Relaxed structures from a DFT study of the reaction SbH3(g) → SbH2* + H* (dissociative adsorption) at the two atoms of the upper terrace's last dimer (bare Si and bare Si) on clean Si(001)-2×1 with rebonded SB steps

They can include metastable forms and reference structures, such as a clean host or a free molecule. Learned potentials proposed many of the starting structures, and made any amorphous part.

A slab (H67SbSi204), relaxed in r2SCAN+rVV10 with the first 128 atoms held:
272
Lattice="15.3748 0 0 0 30.7495 0 0 0 25" pbc="T T F"
H 1.922 0.789 6
H 5.766 0.789 6
H 9.609 0.789 6
H 13.453 0.789 6
H 1.922 3.055 6
H 5.766 3.055 6
H 9.609 3.055 6
H 13.453 3.055 6
H 1.922 4.633 6
H 5.766 4.633 6
H 9.609 4.633 6
H 13.453 4.633 6
H 1.922 6.899 6
H 5.766 6.899 6
H 9.609 6.899 6
H 13.453 6.899 6
H 1.922 8.476 6
H 5.766 8.476 6
H 9.609 8.476 6
H 13.453 8.476 6
H 1.922 10.742 6
H 5.766 10.742 6
H 9.609 10.742 6
H 13.453 10.742 6
H 1.922 12.32 6
H 5.766 12.32 6
H 9.609 12.32 6
H 13.453 12.32 6
H 1.922 14.586 6
H 5.766 14.586 6
H 9.609 14.586 6
H 13.453 14.586 6
H 1.922 16.164 6
H 5.766 16.164 6
H 9.609 16.164 6
H 13.453 16.164 6
H 1.922 18.43 6
H 5.766 18.43 6
H 9.609 18.43 6
H 13.453 18.43 6
H 1.922 20.007 6
H 5.766 20.007 6
H 9.609 20.007 6
H 13.453 20.007 6
H 1.922 22.273 6
H 5.766 22.273 6
H 9.609 22.273 6
H 13.453 22.273 6
H 1.922 23.851 6
H 5.766 23.851 6
H 9.609 23.851 6
H 13.453 23.851 6
H 1.922 26.117 6
H 5.766 26.117 6
H 9.609 26.117 6
H 13.453 26.117 6
H 1.922 27.695 6
H 5.766 27.695 6
H 9.609 27.695 6
H 13.453 27.695 6
H 1.922 29.961 6
H 5.766 29.961 6
H 9.609 29.961 6
H 13.453 29.961 6
Si 1.922 1.922 6.968
Si 5.766 1.922 6.968
Si 9.609 1.922 6.968
Si 13.453 1.922 6.968
Si 1.922 5.766 6.968
Si 5.766 5.766 6.968
Si 9.609 5.766 6.968
Si 13.453 5.766 6.968
Si 1.922 9.609 6.968
Si 5.766 9.609 6.968
Si 9.609 9.609 6.968
Si 13.453 9.609 6.968
Si 1.922 13.453 6.968
Si 5.766 13.453 6.968
Si 9.609 13.453 6.968
Si 13.453 13.453 6.968
Si 1.922 17.297 6.968
Si 5.766 17.297 6.968
Si 9.609 17.297 6.968
Si 13.453 17.297 6.968
Si 1.922 21.14 6.968
Si 5.766 21.14 6.968
Si 9.609 21.14 6.968
Si 13.453 21.14 6.968
Si 1.922 24.984 6.968
Si 5.766 24.984 6.968
Si 9.609 24.984 6.968
Si 13.453 24.984 6.968
Si 1.922 28.828 6.968
Si 5.766 28.828 6.968
Si 9.609 28.828 6.968
Si 13.453 28.828 6.968
Si 0 1.922 8.327
Si 3.844 1.922 8.327
Si 7.687 1.922 8.327
Si 11.531 1.922 8.327
Si 0 5.766 8.327
Si 3.844 5.766 8.327
Si 7.687 5.766 8.327
Si 11.531 5.766 8.327
Si 0 9.609 8.327
Si 3.844 9.609 8.327
Si 7.687 9.609 8.327
Si 11.531 9.609 8.327
Si 0 13.453 8.327
Si 3.844 13.453 8.327
Si 7.687 13.453 8.327
Si 11.531 13.453 8.327
Si 0 17.297 8.327
Si 3.844 17.297 8.327
Si 7.687 17.297 8.327
Si 11.531 17.297 8.327
Si 0 21.14 8.327
Si 3.844 21.14 8.327
Si 7.687 21.14 8.327
Si 11.531 21.14 8.327
Si 0 24.984 8.327
Si 3.844 24.984 8.327
Si 7.687 24.984 8.327
Si 11.531 24.984 8.327
Si 0 28.828 8.327
Si 3.844 28.828 8.327
Si 7.687 28.828 8.327
Si 11.531 28.828 8.327
Si -0.001 3.834 9.616
Si 7.687 3.834 9.616
Si 3.842 3.854 9.615
Si 11.53 3.854 9.615
Si 0.001 11.53 9.619
Si 3.883 11.515 9.62
Si 7.68 11.525 9.61
Si 11.562 11.516 9.629
Si 0.013 26.907 9.618
Si 3.891 26.923 9.619
Si 7.701 26.907 9.618
Si 11.578 26.923 9.619
Si 3.854 15.377 9.672
Si 7.655 15.375 9.667
Si 11.554 15.38 9.663
Si 15.347 15.376 9.668
Si 3.872 19.219 9.717
Si 7.658 19.217 9.712
Si 11.561 19.217 9.718
Si 15.341 19.217 9.712
Si 3.851 23.06 9.674
Si 7.652 23.063 9.671
Si 11.537 23.059 9.675
Si 15.339 23.062 9.672
Si 3.84 7.71 9.782
Si 7.688 7.705 9.797
Si 11.532 7.708 9.781
Si 15.37 7.707 9.799
Si 3.84 30.736 9.793
Si 7.685 30.724 9.783
Si 11.528 30.736 9.793
Si 15.372 30.724 9.783
Si 1.921 3.845 10.939
Si 5.764 3.844 10.938
Si 9.609 3.842 10.939
Si 13.451 3.845 10.939
Si 1.946 11.493 10.884
Si 9.607 11.474 10.883
Si 9.607 15.359 10.94
Si 1.954 26.946 10.886
Si 9.642 26.939 10.888
Si 5.795 11.571 10.973
Si 13.481 11.57 10.98
Si 1.909 15.358 10.963
Si 1.915 19.217 11.013
Si 9.605 19.204 11.017
Si 1.904 23.08 10.965
Si 9.589 23.071 10.967
Si 5.804 26.867 10.972
Si 13.49 26.866 10.971
Si 5.751 15.408 11.074
Si 13.446 15.416 11.072
Si 5.747 23.027 11.079
Si 13.433 23.024 11.081
Si 1.923 7.739 11.23
Si 5.758 7.748 11.227
Si 9.618 7.733 11.227
Si 13.441 7.759 11.238
Si 5.769 19.219 11.183
Si 13.455 19.213 11.19
Si 1.911 30.703 11.228
Si 5.768 30.688 11.226
Si 9.599 30.7 11.227
Si 13.455 30.688 11.226
Si 9.624 13.384 12.148
Si 1.924 13.389 12.203
Si 1.927 25.05 12.203
Si 9.616 25.042 12.204
Si 13.409 13.464 12.348
Si 9.6 17.249 12.308
Si 1.9 17.265 12.316
Si 1.901 21.17 12.314
Si 9.59 21.158 12.319
Si 5.741 13.457 12.359
Si 5.735 24.984 12.359
Si 13.423 24.983 12.358
Si 1.812 2.011 12.457
Si 5.866 2.003 12.454
Si 9.501 2.008 12.457
Si 13.554 2.003 12.454
Si 2.028 5.68 12.457
Si 5.656 5.684 12.455
Si 9.718 5.676 12.458
Si 13.343 5.687 12.456
Si 2.008 9.8 12.536
Si 9.728 9.785 12.539
Si 1.999 28.645 12.537
Si 9.687 28.642 12.538
Si 5.66 9.809 12.555
Si 13.337 9.821 12.578
Si 13.455 17.249 12.568
Si 5.769 17.254 12.552
Si 5.773 21.182 12.56
Si 13.463 21.178 12.56
Si 5.662 28.627 12.553
Si 13.349 28.626 12.553
Si 3.841 2.902 13.192
Si 11.529 2.9 13.192
Si 7.685 4.788 13.186
Si 15.371 4.79 13.187
Si 7.71 10.673 13.311
Si 15.367 10.705 13.344
Si 7.682 27.734 13.348
Si 15.369 27.732 13.347
Si 7.751 13.144 13.537
Si 3.805 12.935 13.612
Si 11.446 13.05 13.576
Si 0.026 13.163 13.562
Si 0.037 25.277 13.572
Si 7.727 25.277 13.571
Si 3.802 25.506 13.615
Si 11.489 25.489 13.616
Si 0.102 17.098 13.839
Si 3.743 17.124 13.801
Si 7.796 17.114 13.814
Si 11.416 17.081 13.801
Si 0.106 21.334 13.838
Si 3.742 21.314 13.8
Si 11.431 21.275 13.798
Si 7.79 21.362 13.838
Si 7.682 2.56 13.9
Si 15.369 2.561 13.901
Si 3.843 5.131 13.907
Si 11.532 5.127 13.908
Si 3.816 10.448 13.994
Si 11.503 10.527 14.001
Si 3.813 27.997 13.985
Si 11.502 27.987 13.982
Si 2.873 14.943 14.409
Si 2.873 23.495 14.408
Si 10.575 23.469 14.415
Si 2.908 19.218 14.546
Si 10.683 19.182 14.649
Si 8.455 19.228 14.701
Si 0.687 19.217 14.809
Si 8.429 15.014 14.93
Si 10.845 14.979 14.908
Si 0.648 15.017 15.02
Si 0.65 23.416 15.025
Si 8.35 23.424 15.028
H 7.916 15.005 16.332
H 13.378 15.133 16.686
Sb 11.781 15.224 17.322
H 11.75 13.528 17.569

A slab (H67SbSi204), relaxed in r2SCAN+rVV10 with the first 128 atoms held:
272
Lattice="15.3748 0 0 0 30.7495 0 0 0 25" pbc="T T F"
H 1.922 0.789 6
H 5.766 0.789 6
H 9.609 0.789 6
H 13.453 0.789 6
H 1.922 3.055 6
H 5.766 3.055 6
H 9.609 3.055 6
H 13.453 3.055 6
H 1.922 4.633 6
H 5.766 4.633 6
H 9.609 4.633 6
H 13.453 4.633 6
H 1.922 6.899 6
H 5.766 6.899 6
H 9.609 6.899 6
H 13.453 6.899 6
H 1.922 8.476 6
H 5.766 8.476 6
H 9.609 8.476 6
H 13.453 8.476 6
H 1.922 10.742 6
H 5.766 10.742 6
H 9.609 10.742 6
H 13.453 10.742 6
H 1.922 12.32 6
H 5.766 12.32 6
H 9.609 12.32 6
H 13.453 12.32 6
H 1.922 14.586 6
H 5.766 14.586 6
H 9.609 14.586 6
H 13.453 14.586 6
H 1.922 16.164 6
H 5.766 16.164 6
H 9.609 16.164 6
H 13.453 16.164 6
H 1.922 18.43 6
H 5.766 18.43 6
H 9.609 18.43 6
H 13.453 18.43 6
H 1.922 20.007 6
H 5.766 20.007 6
H 9.609 20.007 6
H 13.453 20.007 6
H 1.922 22.273 6
H 5.766 22.273 6
H 9.609 22.273 6
H 13.453 22.273 6
H 1.922 23.851 6
H 5.766 23.851 6
H 9.609 23.851 6
H 13.453 23.851 6
H 1.922 26.117 6
H 5.766 26.117 6
H 9.609 26.117 6
H 13.453 26.117 6
H 1.922 27.695 6
H 5.766 27.695 6
H 9.609 27.695 6
H 13.453 27.695 6
H 1.922 29.961 6
H 5.766 29.961 6
H 9.609 29.961 6
H 13.453 29.961 6
Si 1.922 1.922 6.968
Si 5.766 1.922 6.968
Si 9.609 1.922 6.968
Si 13.453 1.922 6.968
Si 1.922 5.766 6.968
Si 5.766 5.766 6.968
Si 9.609 5.766 6.968
Si 13.453 5.766 6.968
Si 1.922 9.609 6.968
Si 5.766 9.609 6.968
Si 9.609 9.609 6.968
Si 13.453 9.609 6.968
Si 1.922 13.453 6.968
Si 5.766 13.453 6.968
Si 9.609 13.453 6.968
Si 13.453 13.453 6.968
Si 1.922 17.297 6.968
Si 5.766 17.297 6.968
Si 9.609 17.297 6.968
Si 13.453 17.297 6.968
Si 1.922 21.14 6.968
Si 5.766 21.14 6.968
Si 9.609 21.14 6.968
Si 13.453 21.14 6.968
Si 1.922 24.984 6.968
Si 5.766 24.984 6.968
Si 9.609 24.984 6.968
Si 13.453 24.984 6.968
Si 1.922 28.828 6.968
Si 5.766 28.828 6.968
Si 9.609 28.828 6.968
Si 13.453 28.828 6.968
Si 0 1.922 8.327
Si 3.844 1.922 8.327
Si 7.687 1.922 8.327
Si 11.531 1.922 8.327
Si 0 5.766 8.327
Si 3.844 5.766 8.327
Si 7.687 5.766 8.327
Si 11.531 5.766 8.327
Si 0 9.609 8.327
Si 3.844 9.609 8.327
Si 7.687 9.609 8.327
Si 11.531 9.609 8.327
Si 0 13.453 8.327
Si 3.844 13.453 8.327
Si 7.687 13.453 8.327
Si 11.531 13.453 8.327
Si 0 17.297 8.327
Si 3.844 17.297 8.327
Si 7.687 17.297 8.327
Si 11.531 17.297 8.327
Si 0 21.14 8.327
Si 3.844 21.14 8.327
Si 7.687 21.14 8.327
Si 11.531 21.14 8.327
Si 0 24.984 8.327
Si 3.844 24.984 8.327
Si 7.687 24.984 8.327
Si 11.531 24.984 8.327
Si 0 28.828 8.327
Si 3.844 28.828 8.327
Si 7.687 28.828 8.327
Si 11.531 28.828 8.327
Si -0.001 3.834 9.616
Si 7.687 3.834 9.616
Si 3.842 3.854 9.615
Si 11.53 3.854 9.615
Si 0 11.53 9.619
Si 3.882 11.516 9.619
Si 7.68 11.525 9.611
Si 11.563 11.515 9.629
Si 0.013 26.907 9.618
Si 3.891 26.922 9.619
Si 7.701 26.907 9.618
Si 11.578 26.922 9.619
Si 3.852 15.376 9.672
Si 7.653 15.374 9.666
Si 11.552 15.38 9.664
Si 15.345 15.377 9.668
Si 3.874 19.219 9.718
Si 7.66 19.217 9.712
Si 11.564 19.217 9.718
Si 15.343 19.217 9.711
Si 3.85 23.061 9.674
Si 7.649 23.063 9.67
Si 11.536 23.059 9.676
Si 15.337 23.062 9.672
Si 3.84 7.71 9.782
Si 7.689 7.705 9.797
Si 11.533 7.708 9.781
Si 15.37 7.707 9.799
Si 3.84 30.736 9.793
Si 7.685 30.723 9.784
Si 11.528 30.736 9.793
Si 15.373 30.724 9.783
Si 1.921 3.845 10.939
Si 5.764 3.843 10.938
Si 9.609 3.842 10.939
Si 13.451 3.845 10.939
Si 1.945 11.494 10.883
Si 9.606 11.474 10.884
Si 9.604 15.361 10.939
Si 1.955 26.945 10.887
Si 9.643 26.935 10.887
Si 5.794 11.572 10.973
Si 13.48 11.571 10.981
Si 1.908 15.358 10.964
Si 1.916 19.218 11.013
Si 9.608 19.204 11.015
Si 1.904 23.079 10.964
Si 9.586 23.068 10.964
Si 5.804 26.866 10.972
Si 13.49 26.864 10.971
Si 5.75 15.409 11.073
Si 13.444 15.418 11.074
Si 5.745 23.028 11.079
Si 13.432 23.022 11.082
Si 1.922 7.739 11.23
Si 5.758 7.747 11.226
Si 9.619 7.733 11.227
Si 13.441 7.76 11.238
Si 5.772 19.22 11.185
Si 13.458 19.214 11.189
Si 1.911 30.702 11.228
Si 5.768 30.687 11.227
Si 9.599 30.699 11.228
Si 13.456 30.687 11.226
Si 9.624 13.386 12.147
Si 1.922 13.389 12.203
Si 1.927 25.049 12.203
Si 9.617 25.039 12.206
Si 13.409 13.465 12.347
Si 9.604 17.249 12.308
Si 1.9 17.266 12.317
Si 1.901 21.17 12.314
Si 9.591 21.157 12.317
Si 5.74 13.459 12.36
Si 5.736 24.984 12.362
Si 13.425 24.981 12.357
Si 1.813 2.011 12.457
Si 5.866 2.003 12.454
Si 9.501 2.007 12.457
Si 13.554 2.003 12.454
Si 2.029 5.68 12.457
Si 5.656 5.684 12.456
Si 9.719 5.676 12.458
Si 13.343 5.687 12.456
Si 2.005 9.801 12.534
Si 9.729 9.784 12.541
Si 1.999 28.644 12.538
Si 9.688 28.639 12.539
Si 5.66 9.808 12.553
Si 13.336 9.822 12.579
Si 5.77 17.252 12.553
Si 13.454 17.253 12.569
Si 5.773 21.184 12.56
Si 13.463 21.176 12.562
Si 5.663 28.626 12.554
Si 13.35 28.624 12.552
Si 3.841 2.902 13.192
Si 11.529 2.9 13.192
Si 7.686 4.788 13.187
Si 15.371 4.79 13.187
Si 7.71 10.673 13.306
Si 15.366 10.706 13.347
Si 7.683 27.731 13.348
Si 15.369 27.731 13.348
Si 7.752 13.145 13.537
Si 3.803 12.937 13.61
Si 11.445 13.06 13.575
Si 0.025 13.164 13.563
Si 0.038 25.276 13.573
Si 7.729 25.276 13.573
Si 3.802 25.505 13.615
Si 11.489 25.478 13.616
Si 0.102 17.099 13.839
Si 3.742 17.124 13.802
Si 7.796 17.101 13.815
Si 11.415 17.109 13.803
Si 0.106 21.334 13.839
Si 3.742 21.315 13.8
Si 11.428 21.253 13.798
Si 7.79 21.379 13.837
Si 7.682 2.56 13.9
Si 15.369 2.562 13.901
Si 3.843 5.131 13.907
Si 11.532 5.127 13.908
Si 3.815 10.45 13.986
Si 11.503 10.531 14.002
Si 3.814 27.996 13.985
Si 11.503 27.98 13.98
Si 2.871 14.944 14.409
Si 2.869 23.495 14.407
Si 10.588 23.454 14.424
Si 2.908 19.22 14.545
Si 8.503 19.233 14.621
Si 0.687 19.217 14.81
Si 10.729 19.186 14.755
Si 8.44 15.011 14.934
Si 10.856 14.999 14.904
Si 0.646 15.019 15.021
Si 0.648 23.415 15.028
Si 8.359 23.429 15.036
H 7.926 15.003 16.336
H 13.382 15.101 16.695
Sb 11.79 14.942 17.328
H 11.642 16.645 17.472
